HSE03 run on BaPbSn2F8, neutral missing F atom (VF) (site 3 of 4) in a sheet, supercell size: 24 atoms (remark: doubtful: a hybrid seldom loses a moment, so this one has probably kept a false state from its start) finished: calculated largest spacing between adjacent energy levels near the Fermi level = 3.350 eV, calculated E_LUMO − E_HOMO = 0.000 eV, total magnetization of the cell = 0.000 μ_B, maximum spin magnetic moment on a single atom = 0.000 μ_B